Calculated properties

Task: estimate the LDA (VWN) result for CoNi3Cu2 (P2/m).
Answer: D(E) averaged from about 0.2 eV below to about 0.2 eV above E_F 1.145 states/eV per atom, spin polarization near E_F -63.86 % and largest single-site spin moment (m_max) 1.626 μB

Task: estimate the LDA result for BaGa2Al4 (Cmmm).
Answer: D(E) averaged from about 0.2 eV below to about 0.2 eV above E_F 0.323 states/eV per atom

Task: estimate the SOGGA11 result for TiPd2 (I4/mmm) (-3% uniaxial strain along [001]).
Answer: D(E) averaged from about 0.2 eV below to about 0.2 eV above E_F 0.741 states/eV per atom, average electron speed at the Fermi level 3.036 10⁵ m/s, total energy per atom referenced to zero strain 5.907 meV/atom and axial stress under uniaxial loading (tensile positive) -3.984 GPa

Q: What does r2SCAN+rVV10 give for Ge2Se3 (R-3m)?
A: The D(E) averaged from about 0.2 eV below to about 0.2 eV above E_F is 0.417 states/eV per atom.

Task: estimate the PBEsol result for Ta2Ti2GeSi (P4mm).
Answer: D(E) averaged from about 0.2 eV below to about 0.2 eV above E_F 0.562 states/eV per atom

Q: What does SG4 give for Mg2ScPt3 (P4/mmm)?
A: The D(E) averaged from about 0.2 eV below to about 0.2 eV above E_F is 0.301 states/eV per atom, the elastic constant C11 is 153.9 GPa, the elastic constant C12 is 155.6 GPa, the elastic constant C13 is 100.3 GPa, the elastic constant C33 is 253.4 GPa and the elastic constant C44 is 68.62 GPa.

Q: What does MS1 give for TiWN2 (I41/amd)?
A: The D(E) averaged from about 0.2 eV below to about 0.2 eV above E_F is 0.517 states/eV per atom.

Q: What does r2SCAN give for BaY2O2 (I4/mmm)?
A: The D(E) averaged from about 0.2 eV below to about 0.2 eV above E_F is 0.512 states/eV per atom, the direction-averaged ω_p is 1.898 eV, the unscreened plasma energy in the basal plane is 2.120 eV, the unscreened plasma frequency along c is 1.349 eV, the orientationally averaged ρλ figure of merit is 39.39 10⁻¹⁶ Ω m² and the ρλ perpendicular to the c-axis is 32.01 10⁻¹⁶ Ω m².

Task: estimate the BEEF-vdW result for Ta2ZnAl (Amm2) (+2% biaxial strain in the (001) plane).
Answer: D(E) averaged from about 0.2 eV below to about 0.2 eV above E_F 0.498 states/eV per atom, average electron speed at the Fermi level 3.696 10⁵ m/s, total energy per atom referenced to zero strain 12.61 meV/atom and average in-plane normal stress (+ tensile, − compressive) 6.059 GPa

Task: estimate the vdW-DF-cx result for ditantalum silicide (Ta2Si) (P4/nmm).
Answer: D(E) averaged from about 0.2 eV below to about 0.2 eV above E_F 0.492 states/eV per atom

Q: What does vdW-DF3-opt2 give for Si3C (P-4m2) (+1.6% (001) biaxial strain, out-of-plane dimension fixed)?
A: The D(E) averaged from about 0.2 eV below to about 0.2 eV above E_F is 0.094 states/eV per atom, the total energy per atom referenced to zero strain is 6.195 meV/atom and the average in-plane normal stress (+ tensile, − compressive) is 4.218 GPa.

Q: What does r2SCAN give for Nb2CSb (R-3m)?
A: The D(E) averaged from about 0.2 eV below to about 0.2 eV above E_F is 0.668 states/eV per atom, the average electron speed at the Fermi level is 4.333 10⁵ m/s, the direction-averaged ω_p is 4.879 eV, the unscreened plasma energy in the basal plane is 5.234 eV, the unscreened plasma frequency along c is 4.076 eV and the orientationally averaged ρλ figure of merit is 10.29 10⁻¹⁶ Ω m².